Ca3MoO6 in R-3
functional: DFT-r2SCAN
volume per atom: 14 A^3/atom

RhGa2CuS5 in Pc
functional: r2SCAN+rVV10
volume per atom: 19 A^3/atom

TcMoO5 in C2
functional: r2SCAN+U
volume per atom: 15 A^3/atom

CrAuCuO5 in R-3
functional: r2SCAN+U
volume per atom: 17 A^3/atom

ZnCo4Nb2Ti in P4/mmm
functional: DFT-PBEsol
volume per atom: 13 A^3/atom

Y5C3P in P63/mmc
functional: DFT-r2SCAN
volume per atom: 22 A^3/atom

HfNaS2 in R-3m
functional: r2SCANh
volume per atom: 19 A^3/atom

MgPdV2O6 in Amm2
functional: r2SCAN+U
volume per atom: 15 A^3/atom